| crystal | case | theory | remark | ⁹¹Zr Fermi contact term A_iso [MHz] |
|---|---|---|---|---|
| m-zirconium oxide | chlorine on the oxygen site adjacent to a vacant oxygen site, charge 0, spin 1/2, on the O site with 3 Zr at a mean 2.09 Å and the O site with 3 Zr at a mean 2.09 Å, about C1 symmetry, nucleus: Zr with 6 O at 2.03 to 2.32 Å and 1 Cl at 2.47 Å, 4.59 Å from the atom with the most spin | PBEsol on HSE06 geometries | hardly checked against measurements for such a metal; much of the isotropic part may be the PAW potential's error; the isotropic part is numerically unsure by about 3 MHz; the orbital term is left out, and may be large; the isotropic part lacks core polarization | -5.54 |